## amorphous SiO₂ on an amorphous InGaZnO₄ substrate (structural model 2), O vacancy with added 2 F (charge 0; 2.0 Å into the amorphous InGaZnO4 from the interface; nearest its centre are F at 1.0 Å, F at 1.6 Å and In at 1.9 Å) in a stack
PBEsol on HSE06 geometries results
remark: atoms' shifts narrowly missed their lab check; one small model of the interface
defect-induced initial-state Ga 2p core-level shift for one atom 2.9 Å from the defect center: -0.30 eV
defect-induced ΔEB(O 1s) (initial state, one atom 2.9 Å from the defect center, lower of 2 distinct values there): -0.35 eV
initial-state ΔBE(O 1s) due to the defect (single atom, higher ΔBE of 2 site types 2.9 Å from defect center): -0.08 eV
defect-induced initial-state Ga 2p core-level shift for one atom 3.0 Å from the defect center: 0.03 eV
defect-induced ΔEB(O 1s) (initial state, one atom 3.2 Å from the defect center, lower of 2 distinct values there): -0.13 eV
initial-state ΔBE(O 1s) due to the defect (single atom, higher ΔBE of 2 site types 3.2 Å from defect center): 0.47 eV